Formula & Case & Functional & Remark & Result \\
\hline
the reaction CH3CH* → CH3C* + H* on Hf/N-terminated HfN(100) & - & harmonic transition-state theory on r2SCAN+rVV10//rev-vdW-DF2 & the same calculation in rev-vdW-DF2 missed its lab check on barriers & log10(kf/s⁻¹) at 200 °C -2.5; log10(kf/s⁻¹) at 300 °C 0.1; log10(kf/s⁻¹) at 400 °C 2.0; log10 of the reverse rate constant in s⁻¹ at 300 °C, per site at unit coverages 3.8 \\
surface step Al(C2H5)3Br* + ZrBr3* → Al(C2H5)2Br* + Zr(C2H5)Br3* at the Al-terminated (110) facet of D0_23-type ZrAl3 & - & harmonic transition-state theory on r2SCAN+rVV10//rev-vdW-DF2 & the same calculation in rev-vdW-DF2 missed its lab check on barriers & 200 °C forward rate constant per site at unit coverages, log10(k/s⁻¹) 8.5; 300 °C forward rate constant per site at unit coverages, log10(k/s⁻¹) 9.1; 400 °C forward rate constant per site at unit coverages, log10(k/s⁻¹) 9.6; log10 of the reverse rate constant in s⁻¹ at 300 °C, per site at unit coverages -0.3 \\
dissociation of adsorbed HI into adsorbed H and I on Mo(110) with 8.9 preadsorbed Cl atoms per nm² & 1.12 nm² of surface per periodic cell & harmonic transition-state theory on optB88-vdW//rev-vdW-DF2 & the same calculation in rev-vdW-DF2 missed its lab check on clean surfaces' barriers; the layer rearranges into a higher form than its reference, and a lower one may exist; the barrier may be too low, as DFT didn't follow the whole path & log10(kf/s⁻¹) at 200 °C 6.3; log10(kf/s⁻¹) at 300 °C 7.2; log10(kf/s⁻¹) at 400 °C 7.9; log10 of the reverse rate constant in s⁻¹ at 300 °C, per site at unit coverages 4.4; base-10 logarithm of the reaction probability per incident gas molecule at 300 °C, if not blocked by the layer -4.9 \\
reaction Ti(Cp)* → Ti* + (Cp)* on Si/Ti-terminated Ti5Si3(0001) & - & harmonic transition-state theory on r2SCAN+rVV10//rev-vdW-DF2 & the same calculation in rev-vdW-DF2 missed its lab check on barriers; run without spin, with rev-vdW-DF2's change with spin added & log10(kf/s⁻¹) at 200 °C -2.5; log10(kf/s⁻¹) at 300 °C 0.1; log10(kf/s⁻¹) at 400 °C 1.9 \\
reaction Ru(EtCp)(dmpd)* → Ru(CH3C(CH2)CHC(CH2)CH2)(EtCp)* + H* on Ru(10-15) precovered with 1.2 dmpd per nm² & 1.69 nm² cell, dmpd: 2,4-dimethylpentadienyl & harmonic transition-state theory on rev-vdW-DF2 & this method missed its lab check on clean surfaces' barriers; may be too fast, as any rise to the separated fragments isn't counted & log10(kf/s⁻¹) at 200 °C 7.2; log10(kf/s⁻¹) at 300 °C 8.1; log10(kf/s⁻¹) at 400 °C 8.8 \\
the reaction H2* → 2 H* on Ni-terminated δ-Ni2Si(100) (axes b < a < c) precovered with 5.7 SiCl per nm² & 1.05 nm² cell & harmonic transition-state theory on optB88-vdW//rev-vdW-DF2 & the same calculation in rev-vdW-DF2 missed its lab check on clean surfaces' barriers & log10(kf/s⁻¹) at 200 °C 11.1; log10(kf/s⁻¹) at 300 °C 11.4; log10(kf/s⁻¹) at 400 °C 11.7; log10 of the reverse rate constant in s⁻¹ at 300 °C, per site at unit coverages 10.6; base-10 logarithm of the reaction probability per incident gas molecule at 300 °C, if not blocked by the layer -1.1 \\
dissociation of adsorbed CH3CH(CH2)NCHCNC(CH3)CH3 into adsorbed CH3CH(CH)NCHCNC(CH3)CH3 and H on the Co/Si-terminated CoSi2(110) surface & - & harmonic transition-state theory on RPBE//rev-vdW-DF2 & - & log10(kf/s⁻¹) at 200 °C 9.0; log10(kf/s⁻¹) at 300 °C 9.7; log10(kf/s⁻¹) at 400 °C 10.3; log10 of the reverse rate constant in s⁻¹ at 300 °C, per site at unit coverages 10.3 \\
the reaction Si3H8* + F* → SiH3SiH2SiH2* + HF* on Si-terminated tetragonal WSi2(112) precovered with 14.5 F per nm² & 1.24 nm² cell & harmonic transition-state theory on RPBE//rev-vdW-DF2 & the surface itself rearranges; the layer rearranges into a lower form than its reference; the layer has a lower arrangement that the search missed; may include a further rebuilding of the surface & 200 °C forward rate constant per site at unit coverages, log10(k/s⁻¹) -10.0; 300 °C forward rate constant per site at unit coverages, log10(k/s⁻¹) -6.2; 400 °C forward rate constant per site at unit coverages, log10(k/s⁻¹) -3.5 \\
elementary step IrF6* → IrF5* + F* on H-covered Ir(211) with 5.5 preadsorbed H atoms per nm² & 1.09 nm² of surface per periodic cell & harmonic transition-state theory on rev-vdW-DF2 & this method missed its lab check on clean surfaces' barriers; may be too fast, as any rise to the separated fragments isn't counted & log10(kf/s⁻¹) at 200 °C 9.9; log10(kf/s⁻¹) at 300 °C 10.4; log10(kf/s⁻¹) at 400 °C 10.7; base-10 logarithm of the reaction probability per incident gas molecule at 300 °C, if not blocked by the layer 0.0 \\
dissociation of adsorbed CH3CH2CHC into adsorbed CH3CHCHC and H on the Al/Ru-terminated RuAl(110) surface & - & harmonic transition-state theory on rev-vdW-DF2 & this method missed its lab check on barriers & log10(kf/s⁻¹) at 200 °C 6.8; log10(kf/s⁻¹) at 300 °C 7.7; log10(kf/s⁻¹) at 400 °C 8.4; log10 of the reverse rate constant in s⁻¹ at 300 °C, per site at unit coverages 4.4 \\
reaction Ni(iPr-amd)* → Ni* + iPr-amd* on Al-terminated NiAl(100) & iPr-amd: N,N'-diisopropylacetamidinate & harmonic transition-state theory on rev-vdW-DF2 & this method missed its lab check on barriers; no saddle was found on the path & log10(kf/s⁻¹) at 200 °C 5.9; log10(kf/s⁻¹) at 300 °C 7.3; log10(kf/s⁻¹) at 400 °C 8.4; log10 of the reverse rate constant in s⁻¹ at 300 °C, per site at unit coverages 3.9 \\
SiCl2* dissociation to SiCl* + Cl* on the Ni/Si termination of NiSi(111), Cl-precovered at 3.5 nm⁻² & 1.16 nm² of surface per periodic cell & harmonic transition-state theory on RPBE//rev-vdW-DF2 & the saddle has no imaginary mode on a rigid slab; the surface itself rearranges & log10(kf/s⁻¹) at 200 °C 9.0; log10(kf/s⁻¹) at 300 °C 9.6; log10(kf/s⁻¹) at 400 °C 10.0; log10 of the reverse rate constant in s⁻¹ at 300 °C, per site at unit coverages 4.4 \\
reaction Rh(acac)(cod)* → Rh(acac)* + cod* on Rh(211) precovered with 5.6 CH3 per nm² & 1.78 nm² cell, acac: acetylacetonate, cod: 1,5-cyclooctadiene & harmonic transition-state theory on r2SCAN+rVV10//rev-vdW-DF2 & the same calculation in rev-vdW-DF2 missed its lab check on clean surfaces' barriers; the layer rearranges into a higher form than its reference, and a lower one may exist; a lower path may have been missed; DFT didn't follow the whole path; the slab's lower magnetic state isn't used; may be too fast, as any rise to the separated fragments isn't counted & log10(kf/s⁻¹) at 200 °C -20.1; log10(kf/s⁻¹) at 300 °C -14.4; log10(kf/s⁻¹) at 400 °C -10.4; base-10 logarithm of the reaction probability per incident gas molecule at 300 °C, if not blocked by the layer -19.8 \\
reaction Cu(P(CH3)3)(acac)* → Cu(P(CH3)3)* + acac* on Al/Cu-terminated θ-CuAl2(101) & acac: acetylacetonate & harmonic transition-state theory on r2SCAN+rVV10//rev-vdW-DF2 & the same calculation in rev-vdW-DF2 missed its lab check on barriers; no saddle, as the path falls straight to the products & log10(kf/s⁻¹) at 200 °C 12.6; log10(kf/s⁻¹) at 300 °C 12.5; log10(kf/s⁻¹) at 400 °C 12.4; log10 of the reverse rate constant in s⁻¹ at 300 °C, per site at unit coverages 1.6; log10 of the reactive sticking coefficient at 300 °C 0.0 \\
MoSi2(110) surface step SiF2CH3(a) → SiFCH3(a) + F(a) (tetragonal phase, Mo/Si-terminated) & - & harmonic transition-state theory on RPBE//rev-vdW-DF2 & - & log10(kf/s⁻¹) at 200 °C 5.3; log10(kf/s⁻¹) at 300 °C 6.6; log10(kf/s⁻¹) at 400 °C 7.6; log10 of the reverse rate constant in s⁻¹ at 300 °C, per site at unit coverages 11.2 \\
reaction Al(acac)(CH3)2* → Al(acac)(CH3)* + CH3* on Al-terminated Ni2Al3(10-11) & acac: acetylacetonate & harmonic transition-state theory on RPBE//rev-vdW-DF2 & - & log10(kf/s⁻¹) at 200 °C 7.8; log10(kf/s⁻¹) at 300 °C 8.5; log10(kf/s⁻¹) at 400 °C 9.0; log10 of the reverse rate constant in s⁻¹ at 300 °C, per site at unit coverages 3.2; log10 of the reactive sticking coefficient at 300 °C -4.6 \\
the reaction SiH3* → SiH2* + H* on Si-terminated HfSi(210) (axes b < c < a) & - & harmonic transition-state theory on optB88-vdW//rev-vdW-DF2 & the same calculation in rev-vdW-DF2 missed its lab check on barriers & log10(kf/s⁻¹) at 200 °C 10.9; log10(kf/s⁻¹) at 300 °C 11.3; log10(kf/s⁻¹) at 400 °C 11.6; log10 of the reverse rate constant in s⁻¹ at 300 °C, per site at unit coverages 11.2 \\
c-[CCHCHCHCH]* → CHCHCHCHC* on Pt(111) & - & harmonic transition-state theory on r2SCAN+rVV10//rev-vdW-DF2 & the same calculation in rev-vdW-DF2 missed its lab check on barriers & log10(kf/s⁻¹) at 200 °C -0.3; log10(kf/s⁻¹) at 300 °C 2.1; log10(kf/s⁻¹) at 400 °C 3.8; log10 of the reverse rate coefficient in s⁻¹ at 300 °C -3.8 \\
the reaction SiI2* → SiI* + I* on Si-terminated NbSi2(10-12) precovered with 15.6 Si per nm² & 1.53 nm² cell & harmonic transition-state theory on optB88-vdW//rev-vdW-DF2 & the same calculation in rev-vdW-DF2 missed its lab check on clean surfaces' barriers; the surface itself rearranges; the layer rearranges into a lower form than its reference; an adsorbed state may be short-lived; the layer has a lower arrangement that the search missed; the layer is metastable & log10(kf/s⁻¹) at 200 °C 11.8; log10(kf/s⁻¹) at 300 °C 12.0; log10(kf/s⁻¹) at 400 °C 12.1; log10 of the reverse rate constant in s⁻¹ at 300 °C, per site at unit coverages 7.9 \\
Cu(C2H5)* → Cu(C2H4)* + H* step on the (001) face of Al/Cu-terminated η2-CuAl, indexed with b < c < a & - & harmonic transition-state theory on rev-vdW-DF2 & this method missed its lab check on barriers; the barrier may be too low, as DFT didn't follow the whole path & log10(kf/s⁻¹) at 200 °C 3.8; log10(kf/s⁻¹) at 300 °C 5.5; log10(kf/s⁻¹) at 400 °C 6.6; log10 of the reverse rate constant in s⁻¹ at 300 °C, per site at unit coverages 8.0 \\
the reaction Mo(NH2)(PF3)4* → Mo(NH2)(PF3)3* + PF3* on Mo/N-terminated β-Mo2N(001) & - & harmonic transition-state theory on optB88-vdW//rev-vdW-DF2 & the same calculation in rev-vdW-DF2 missed its lab check on barriers; only an estimate, as no saddle converged & log10(kf/s⁻¹) at 200 °C 12.0; log10(kf/s⁻¹) at 300 °C 12.2; log10(kf/s⁻¹) at 400 °C 12.3; log10 of the reverse rate constant in s⁻¹ at 300 °C, per site at unit coverages 3.5 \\
dissociation of adsorbed Al(CH3)3 into adsorbed Al(CH3)2 and CH3 on Al-terminated Al3Ti(110) with 17.9 preadsorbed Ti atoms per nm² & 1.4 nm² of surface per periodic cell & harmonic transition-state theory on rev-vdW-DF2 & this method missed its lab check on clean surfaces' barriers; the surface itself rearranges; the program warned about an electronic state; an adsorbed state may be short-lived; it may split as it lands; no saddle was found on the path & log10(kf/s⁻¹) at 200 °C 12.1; log10(kf/s⁻¹) at 300 °C 12.3; log10(kf/s⁻¹) at 400 °C 12.5 \\